First-principles data

| Formula | Space group | System | Theory | Remark | ²⁷Al Fermi contact coupling A_iso [MHz] | b(²⁷Al) = (A∥ − A_iso)/2 [MHz] |
|---|---|---|---|---|---|---|
| 2H-AlN | - | Os substituting for Al, charge -2, spin 3/2, about C3v symmetry, nucleus: Al with 4 N at 1.82 to 1.93 Å, 2.84 Å from the atom with the most spin, mean of 3 alike | r²SCAN on HSE06 geometries | the isotropic part lacks core polarization | 3.79 | 0.64 |
| alpha-Al2O3 | No. 167 | O interstitial neighboring Hf substituting for Al, charge 0, spin 1/2, about C1 symmetry, nucleus: Al with 7 O at 1.88 to 2.12 Å, 1.98 Å from the atom with the most spin | HSE06 | this charge is never the stable one; the isotropic part lacks core polarization | -26.5 | -0.82 |